Calculated properties

crystal, symmetry, system, method, remark, result, observed
MoSSe, -, "2D sheet, biaxially strained in plane by -1%", DFT (PBE), doubtful, EA 4.31 eV, -
YSc2InN4, I-4m2, -, PET-MAD-S 1.6 (machine-learned potential), -, formation energy -1.56 eV/atom, -
quartz (SiO2), P3221, -, PBE0, -, computed E_gap 8.34 eV, "band gap 9.0 eV (quartz, approximate)"
Si11C, Cm, "[010], [001] shear strain component = +3%", r2SCAN meta-GGA, -, DOS within ~0.4 eV of E_F 0.058 states/eV per atom; strain-induced change in total energy 3.376 meV atom⁻¹; shear stress τ 1.975 GPa, -
HfZr2S6, P-3m1, -, rev-vdW-DF2, -, mean atomic volume 18.9 Å³/atom, -
TiCoSi, P-62m, -1.5% [0001] uniaxial strain, PET-OMat-S (machine-learned potential), -, mean atomic volume 12.9 Å³/atom, -
TiMoSi2, Pmmm, -, SCAN, -, mean atomic volume 14.2 Å³/atom, -
La2FeAlO6, P4/mmm, -, PET-OMat-S (machine-learned potential), -, lowest optical-branch frequency at the BZ center (negative for an imaginary mode) 73.52 1/cm, -
Cd4S2SeTe, C2/m, -, r2SCAN meta-GGA, -, DOS within ~0.2 eV of E_F 0.111 states/eV per atom, -
GaAl3N4, P-43m, -1.6% biaxial strain parallel to (001), PBE+D3, -, hole conductivity effective mass (directional harmonic mean) 0.920 m₀, -
Sc4GaN5, R-3m, -, PET-OMAD-S (machine-learned potential), -, lowest optical-branch frequency at the BZ center (negative for an imaginary mode) 97.34 1/cm, -
Sr2Hf2SiCl5, Immm, -0.5% biaxial strain parallel to (010), DFT (PBE), doubtful, DOS within ~0.2 eV of E_F 0.228 states/eV per atom, -